Al6Co (100) in I4/mmm, tetragonal, 4.2 Å thin film
functional: optB88-vdW
WF: 4.03 eV

Ca2PdCd, (010) film, about 8 Å thick (on the ordered crystal's own axes)
functional: GGA-PBE
DOS within ~0.2 eV of EF: 0.594 states/eV per atom